crystal, symmetry, case, method, remark, E_vac − E_VBM [eV]
AsP₅, Cm, "2D sheet, 3 ML", rev-vdW-DF2, doubtful, 5.02
Cl₄KTl(0 0 1) surface, I4₁/a, slab thickness = 11.3 Å, DFT-r2SCAN, -, 8.03